Simulation summary

r2SCAN+rVV10 gives CsZnAs (space group No. 12) a calculated Kane energy of the transition across the least direct gap of 0.00 eV.
r2SCAN predicts that Sr2BiH (space group No. 129) has a calculated Kane energy of the transition across the least direct gap of 4.61 eV and a calculated height of the onset of absorption above the band gap of 0.44 eV.
r2SCAN+D4 gives zinc diarsenide (space group No. 33) a calculated Kane energy of the transition across the least direct gap of 2.32 eV and a calculated height of the onset of absorption above the band gap of 0.34 eV.
PBE predicts that LiCuHfSe3 (space group Cmc21) (gap: HSE06, wavelength: 589, thickness: 500) has a calculated Kane energy of the transition across the least direct gap of 0.37 eV.
r2SCAN+rVV10 gives Na2Ge2Se5 (space group No. 63) a calculated Kane energy of the transition across the least direct gap of 0.43 eV.
r2SCAN predicts that rhombohedral YOF (space group R-3m) has a calculated Kane energy of the transition across the least direct gap of 0.14 eV.
r2SCAN+rVV10 gives HfSnTe4 (space group No. 31) a calculated Kane energy of the transition across the least direct gap of 0.02 eV and a calculated height of the onset of absorption above the band gap of 0.38 eV.
r2SCAN+rVV10 gives K3BP2 (space group No. 15) a calculated Kane energy of the transition across the least direct gap of 0.00 eV.